We ran DFT-PBEsol on a (001) film of CoPtNi (about 13 Å thick ({0001} on the underlying hexagonal axes), with Al for the outermost Pt) and found that its vacuum work function is 4.63 eV.
When a 2D form of CuO2Sn (P4mm, #99) (3L) is calculated with PBE+D3(BJ) (remark: doubtful: the k-mesh, or the interpolation on it, may be too coarse), the vacuum work function is 5.12 eV.